## Al<sub>3</sub>Ir<sub>2</sub>PtTi<sub>3</sub> (P-62m)
hybrid DFT (HSE06) results
computed band gap: 0.00 eV